formula; symmetry; functional; result
RuIrGe2; Pmc21; DFT (r2SCAN); "reflectance at 450 nm 48 %; reflectance at 550 nm 45 %; reflectance at 633 nm 45 %; reflectance at 650 nm 45 %"
Sr₂Au₅Sn₃; Ibam; DFT (r2SCAN); density of states at the Fermi energy 0.37 per eV per atom
NbCoRu₂; Amm2; DFT (r2SCAN); "Co-site V_zz 3.68 ×10²¹ V/m²; η of the EFG at Co 0.35; Co quadrupolar coupling magnitude 37.4 MHz; maximum cobalt nuclear quadrupole resonance (NQR) frequency 7.91 MHz"
Zr₃Ni₂Si₄; C2/m; DFT (r2SCAN); "elastic shear modulus 91.5 GPa; modulus of elasticity 232 GPa; Poisson's coefficient ν 0.27; ρ_calc 6.06 g/cm3; B 165 GPa; universal elastic anisotropy index 0.20"